At the r2SCAN level, Ge diffusion along the Σ5(310)[001] symmetric tilt GB in bcc Mo (remark: this method missed its lab check) shows a Q = E_f + Em along [001] (E_f = 0 if no defect must form) of 2.43 eV, a Q = E_f + Em along [1-30] (E_f = 0 if no defect must form) of 2.43 eV, an activation energy in the easiest direction minus the bulk value of -1.77 eV and an activation enthalpy of s·δ·Dgb relative to volume diffusion, lowest-energy direction of -2.39 eV.
At the RPBE level, Cl interface diffusion at the Rh(111) ∥ β-Si3N4(0001) CSL interface (25:3 surface unit cells, twist angle 30°, in-plane strain in Si3N4 of 2% and 2%) (remark: the same calculation in r2SCAN missed its lab check; an idealized interface) shows a Q = E_f + Em along [-101] (E_f = 0 if no defect must form) of 2.98 eV, a Q = E_f + Em along [1-21] (E_f = 0 if no defect must form) of 2.98 eV, an activation energy in the easiest direction minus the bulk value of 0.38 eV and an activation enthalpy of s·δ·Dgb relative to volume diffusion, lowest-energy direction of -1.91 eV.
At the PBEsol level, bulk diffusion of Zr in Cu (remark: the same calculation in r2SCAN missed its lab check) shows an activation energy of diffusion, Ea, with any defect formation energy included of 1.67 eV.
At the PBEsol level, Ti diffusion along the coincidence interface of Ir(111) with Si-terminated 3C-SiC(111) (matched at 4:3 surface cells, rotated by 30°, SiC strained by 1.9% and 1.9%) (remark: the same calculation in r2SCAN missed its lab check; an idealized interface) shows a Q = E_f + Em along [-101] (E_f = 0 if no defect must form) of 4.36 eV, a Q = E_f + Em along [1-21] (E_f = 0 if no defect must form) of 4.36 eV, an activation energy in the easiest direction minus the bulk value of -0.44 eV and an activation enthalpy of s·δ·Dgb relative to volume diffusion, lowest-energy direction of -0.68 eV.
According to rev-vdW-DF2, B diffusion along the coincidence interface of Rh(111) with two sheets of graphene (matched at 13:16 surface cells, rotated by 13.9°, graphene strained by -1.6% and -1.6%) (remark: the same calculation in r2SCAN missed its lab check; an idealized interface) has a Q = E_f + Em along [-101] (E_f = 0 if no defect must form) of 0.60 eV, a Q = E_f + Em along [1-21] (E_f = 0 if no defect must form) of 0.60 eV, an activation energy in the easiest direction minus the bulk value of -1.50 eV and an activation enthalpy of s·δ·Dgb relative to volume diffusion, lowest-energy direction of -1.88 eV.
According to r2SCAN, migration of Mo along a Σ3 [1-10](111) symmetric tilt grain boundary in fcc-Ir (remark: this method missed its lab check) has a Q = E_f + Em along [1-10] (E_f = 0 if no defect must form) of 3.84 eV, a Q = E_f + Em along [11-2] (E_f = 0 if no defect must form) of 3.84 eV, an activation energy in the easiest direction minus the bulk value of -0.79 eV and an activation enthalpy of s·δ·Dgb relative to volume diffusion, lowest-energy direction of -0.87 eV.
At the r2SCAN level, diffusion of Si along the (20-21)[1-210] symmetric tilt GB in hcp Ru (remark: this method missed its lab check) shows a Q = E_f + Em along [1-210] (E_f = 0 if no defect must form) of 2.89 eV, a Q = E_f + Em along [10-1-4] (E_f = 0 if no defect must form) of 4.10 eV, an activation energy in the easiest direction minus the bulk value of -1.43 eV and an activation enthalpy of s·δ·Dgb relative to volume diffusion, lowest-energy direction of -2.09 eV.
According to PBEsol, magnesium diffusion in bulk face-centered cubic rhodium (remark: the same calculation in r2SCAN missed its lab check) has an activation energy of diffusion, Ea, with any defect formation energy included of 3.92 eV.
At the PBEsol level, Cu diffusion along the coincidence interface of Rh(111) with N-terminated TiN(111) (matched at 16:13 surface cells, rotated by 13.9°, TiN strained by -0.4% and -0.4%) (remark: the same calculation in r2SCAN missed its lab check; an idealized interface) shows a Q = E_f + Em along [-101] (E_f = 0 if no defect must form) of 2.62 eV, a Q = E_f + Em along [1-21] (E_f = 0 if no defect must form) of 2.62 eV, an activation energy in the easiest direction minus the bulk value of -1.16 eV and an activation enthalpy of s·δ·Dgb relative to volume diffusion, lowest-energy direction of -1.64 eV.
According to r2SCAN, carbon interfacial diffusion at the coincidence-lattice interface of Cu(111) against O-terminated SiO2 α-quartz (0001) (4:1 surface unit cells, twist angle 0°, in-plane strain in SiO2 of 2.8% and 2.8%) (remark: this method missed its lab check; an idealized interface) has a Q = E_f + Em along [-101] (E_f = 0 if no defect must form) of 0.65 eV, a Q = E_f + Em along [1-21] (E_f = 0 if no defect must form) of 0.65 eV, an activation energy in the easiest direction minus the bulk value of -0.51 eV and an activation enthalpy of s·δ·Dgb relative to volume diffusion, lowest-energy direction of -1.15 eV.